Calculated properties

α-cristobalite SiO2(101) with 4.9 single silanols per nm², band of the antisymmetric deformation of CH3 bonded to O (6 modes per cell) at the reacting site before the step O-Hf(OMe)3* + H2S → O-Hf(OMe)2(SH)* + MeOH (earlier: Hf(OMe)4 monomer binds at O-H and loses OMe as MeOH), 1.6 nm² cell by rev-vdW-DF2 (remark: such values missed their lab check in r2SCAN+rVV10) => intensity-weighted average harmonic wavenumber 1442 cm⁻¹
Ge(100)-(2×1):H, one H per surface dimer atom, reaction Ge-H* + Ti(NMe2)4 → Ge-Ti(NMe2)3* + HNMe2 (ligand exchange on a hydrogen-ended surface), A = 1.28 nm² per surface cell by r²SCAN+rVV10 => d_Ti-Ge (new bond, final state) 2.68 angstrom
amorphous InGaZnO_x (In/Ga/Zn molar ratio 1/3/2), Ga atom (bonded to 5 O; 2.36 Å from the defect) at an O vacancy holding one H (charge +1; as H on metal; the missing O was bonded to 1 Ga and 3 Zn; nearest metals Zn at 1.9 Å, Zn at 1.9 Å, Ga at 2.4 Å, Zn at 3.0 Å and Ga at 3.4 Å) by r2SCAN (remark: such values missed their lab check; a learned potential made the glass) => nuclear quadrupole coupling constant C_Q of ⁷¹Ga 27.7 MHz, EFG tensor asymmetry 0.38
sublimation 1/4 Cu4(C6H6F9O3P)4(O2CCF3)4(s) → CuC8F12H6O5P(g) (C6H6F9O3P has SMILES FC(F)(F)COP(OCC(F)(F)F)OCC(F)(F)F), C2/c molecular crystal, primitive cell of 2 formula units, disorder represented by an ordered model by r²SCAN-D4//rev-vdW-DF2 (remark: the same calculation in rev-vdW-DF2 missed its lab check on differences between like compounds) => vibrationless sublimation energy Δ_subE at 0 K 171.5 kJ/mol, molar enthalpy of sublimation at T = 298 K, taken as the electronic sublimation energy minus 2RT 166.6 kJ/mol
gaseous Sn(OMe)2, name: dimethoxotin by binary-encounter-Bethe (BEB) theory on G0W0 levels//ωB97X-D3(BJ) (remark: this method missed its lab check) => total electron ionization (EI) cross-section maximum 14.0 Å²
amorphous InGaZnO_x (In/Ga/Zn molar ratio 2/3/1), O atom (of a hydroxyl; neighbours Ga at 1.93 Å (which has 4 O), Ga at 2.17 Å (5 O); H at 0.971 Å; 0.97 Å from the defect) at interstitial H (charge +1; as a hydroxyl; nearest metals Ga at 2.4 Å, Ga at 2.7 Å, Ga at 2.7 Å, Ga at 3.4 Å and In at 3.5 Å) by r2SCAN (remark: such values missed their lab check; a learned potential made the glass) => nuclear quadrupole coupling constant C_Q of ¹⁷O -5.78 MHz, EFG tensor asymmetry 0.56
reaction in water of the HF2⁻ anion with the silicon nitride model compound Si(OH)3-NH2 to break the Si–N bond, associative pathway, 4 additional explicit waters, etchant concentration 1 mol/L by ωB97M-V/C-PCM//B3LYP-D4 (remark: this method missed its lab check; ωB97M-V's Si-N barriers are far below those from measured etch rates) => largest free energy barrier at 25 °C measured from the reactants or any preceding minimum 28.8 kJ/mol, common logarithm of the transition-state theory (TST) rate per bond per second in 1 molar etchant at 25 °C 7.8
silicon (001) (clean, 2x1 reconstruction), band of the Si-H stretch of SiH bonded to three Si (one mode per cell) at the reacting site after the step Ge2H6(g) → Ge2H5* + H* (at neighbouring atoms of two dimers in one row (bare Si and bare Ge)), in-plane cell area of 2.4 nm² by rev-vdW-DF2 (remark: the product may have lower forms) => harmonic frequency ω 2055 cm⁻¹
orthorhombic TiSi (titanium monosilicide) (Pnma), helium trapped by the silicon vacancy, 3-fold Ti-coordinated He, E_f(V_Si) included, relative to He(g) and removed Si in its elemental phase by r2SCAN (remark: not checked against measurements) => E_sol (no ZPE) 3.83 eV, E_sol (with ZPE) 3.90 eV
hexagonal Ti5Si3 (pentatitanium trisilicide) (P63/mcm), vacancy-assisted Ga migration, on the Ti sublattice, in a pair with one Ti vacancy by r2SCAN (remark: not checked against measurements; an upper bound; activation energies built on it missed their lab check) => energy barrier for migration parallel to [001] 2.48 eV, upper bound on the migration barrier for three-dimensional diffusion 2.87 eV, maximum saddle-point energy of the dopant-moving jumps, with the lowest dopant–vacancy pair as zero 0.78 eV
tetragonal CuAl2 (copper dialuminide) (I4/mcm), Sb atom occupying a Cu lattice site (Sb(Cu)) by r2SCAN => partial charge on antimony from Bader analysis -1.68 e, Sb magnetic moment 0 Bohr magnetons, Ω_rel 21.9 Å³, nearest Sb–Cu separation 2.48 angstrom, nearest Sb–Al separation 2.81 angstrom
Ti2AlC (P63/mmc), Ga on C's site by r2SCAN => partial charge on gallium from Bader analysis -1.32 e, Ga magnetic moment 0 Bohr magnetons, Ω_rel 16.7 Å³, nearest Ga–Ti separation 2.35 angstrom
baddeleyite (zirconia), Tc atom occupying a Zr lattice site (Tc(Zr)), charge 0, spin 3/2, about C1 symmetry, nucleus: Tc with 6 O at 1.94 to 2.16 Å, part of the defect and with the most spin by r²SCAN on HSE06 geometries => net unpaired spin inside the atomic Voronoi polyhedron 2.382 electrons
diamond(111), with one H on each top C atom, after adsorbing 9.1 O per nm², reaction O(g) → O(surface), surface area of 0.88 nm² per cell by RPBE//r²SCAN+rVV10 (remark: r2SCAN+rVV10 missed its lab check on metals) => mean energy of reaction for building up this coverage from zero -4.24 eV
monolayer MoS2 with 1.4 H per nm² adsorbed, surface area of 1.40 nm² per cell by r²SCAN+rVV10 (remark: from a provisional projection) => pre-modification mean ICOHP of the back bonds to Mo that survive, at surface S that becomes bonded to 2 added H -3.46 eV, mean ICOHP per intact S–Mo back bond in the modified surface, surface S carrying 2 added H -2.55 eV
the reaction Mo((CH3)3CN)2(N(CH3)2)2* → Mo((CH3)3CN)2(CH3NCH2)(N(CH3)2)* + H* on Mo(110) precovered with 4.6 CO per nm², 1.75 nm² cell by rev-vdW-DF2 (remark: this method missed its lab check on clean surfaces' barriers) => activation energy (Ea) relative to the adsorbed reactant state 0.44 eV, difference in gas-referenced transition-state energy between the covered and clean surfaces (covered − clean) 0.01 eV